| Crystal | Space group | measured | Functional | Result |
|---|---|---|---|---|
| GaAlSe3 | Cc | - | HSE | calculated minimum direct energy gap 2.51 eV |
| NaBaLuF6 | P1 | - | r²SCAN | calculated minimum direct energy gap 6.63 eV |
| MoP2H | R-3m | - | HSE | calculated minimum direct energy gap 1.16 eV |
| PbPtI6 | P312 | - | HSE | calculated minimum direct energy gap 1.48 eV |
| orthorhombic Ba2SiO4 | Pnma | - | r²SCAN | calculated minimum direct energy gap 5.40 eV |
| RbTe | Pbam | - | HSE | calculated minimum direct energy gap 1.70 eV |
| Li2HgO2 | I4/mmm | - | HSE | calculated minimum direct energy gap 2.12 eV |
| Sr3Cu2As2F2 | R-3m | - | HSE | calculated minimum direct energy gap 1.03 eV |
| cuprite (Cu2O) | - | band gap = 2.2 eV (cuprite) | HSE | calculated minimum direct energy gap 2.03 eV |
| Al5AsO9 | Cmc21 | - | HSE | calculated minimum direct energy gap 6.07 eV |
| NaCu2P | P4/nmm | - | HSE | calculated minimum direct energy gap 0.61 eV |
| YTeCl | Pmmn | - | HSE | calculated minimum direct energy gap 2.20 eV |
| K2TiS3 | Cmcm | - | HSE | calculated minimum direct energy gap 2.16 eV; crystallographic density D_x 2.29 g/cm^3; ΔE vs. competing phases -33 meV/atom |
| CsGeI2Br | Cm | - | r2SCAN+rVV10 | calculated minimum direct energy gap 0.84 eV |
| KTe | P63/mmc | - | HSE | calculated minimum direct energy gap 1.46 eV |
| K3WO3F3 | R3 | K3WO3F3 (monoclinic, Cm): band gap = 4.3 eV (298 K); K3WO3F3 (phase not stated): band gap = 4.3 eV (single crystal, inter-band transition energy) | HSE | calculated minimum direct energy gap 6.23 eV; calculated energy gap including spin-orbit interaction 6.15 eV |
| S3Br2 | P2/c | - | HSE | calculated minimum direct energy gap 2.20 eV |
| Ba2BiSbO6 | R-3 | - | HSE | calculated minimum direct energy gap 4.03 eV; calculated energy gap including spin-orbit interaction 2.63 eV; crystallographic density D_x 7.46 g/cm^3; ΔE vs. competing phases -10 meV/atom |
| KHgBrCl | I4/mmm | - | HSE | calculated minimum direct energy gap 2.59 eV |
| ordered Ge0.5Si2.5P2 | C2/m | - | HSE | calculated minimum direct energy gap 1.54 eV |
| BeCO3 | Cmc21 | - | HSE | calculated minimum direct energy gap 6.47 eV |
| K2BeSi4O10 | P21/c | - | HSE | calculated minimum direct energy gap 6.58 eV |
| Cs2Sb2B2O7 | P-3m1 | - | HSE | calculated minimum direct energy gap 4.40 eV |
| BeTiO3 | R-3c | - | HSE | calculated minimum direct energy gap 4.14 eV |